DFT results

near-interface trivalent silicon (two Si back bonds, one O back bond), HfO2/SiO2 bilayer on Si(001), 0.6 Å into the Si from interface 1, the upper (001) face of Si against SiO2, total charge 0, reaction: Si-H → H in one of that atom's back bonds by r2SCAN + transition-state theory with a kT/h prefactor (remark: one path at one site in one model; the same calculation in HSE06 missed its lab check) => base-10 logarithm of the zero-point-corrected forward rate in s⁻¹ at 125 °C -13.5, base-10 logarithm of the zero-point-corrected forward rate in s⁻¹ at 400 °C -2.5